First-principles data

[hybrid DFT (HSE06)] VAg₃Se₄ (space group P4̄3m, no. 215): calculated electronic band gap = 1.57 eV
[hybrid DFT (HSE06)] NaGeB₆ (space group Cmce, no. 64): calculated electronic band gap = 3.11 eV
[hybrid DFT (HSE06)] SnPtTe (space group Pca2₁, no. 29): calculated electronic band gap = 0.19 eV
[DFT (PBEsol)] Ag₈Ba (space group Imm2, no. 44): calculated electronic band gap = 0.00 eV
[DFT (r2SCAN)] Ta3Nb3V2Ir8Ge8 (space group Pm): calculated electronic band gap = 0.00 eV
[hybrid DFT (HSE06)] W₂Cd₂K₂Te₄Br₃Cl₃ (space group P1̄, no. 2): calculated electronic band gap = 0.00 eV
[hybrid DFT (HSE06)] Tl₄Rb₃Br₇ (space group Cmmm, no. 65): calculated electronic band gap = 3.35 eV
[DFT (PBEsol)] Pd₃Ti (space group P6₃/mmc, no. 194): calculated electronic band gap = 0.00 eV